Computed values

According to detailed balance with unit sticking on rev-vdW-DF2, ZnF2_ads on platinum (111) (remark: this method missed its lab check on binding energies) has a log10 of the desorption rate constant in s⁻¹ (200 °C) of 3.8, a log10 of the desorption rate constant in s⁻¹ (300 °C) of 5.7 and a log10 of the desorption rate constant in s⁻¹ (400 °C) of 7.0.
According to detailed balance with unit sticking on optB88-vdW//rev-vdW-DF2, cyclic CH(CH2CH3)CH2CH2CH2CH2 adsorbed on Al-terminated NiAl(100) (remark: the same calculation in rev-vdW-DF2 missed its lab check on binding energies) has a log10 of the desorption rate constant in s⁻¹ (200 °C) of 9.8, a log10 of the desorption rate constant in s⁻¹ (300 °C) of 10.9 and a log10 of the desorption rate constant in s⁻¹ (400 °C) of 11.7.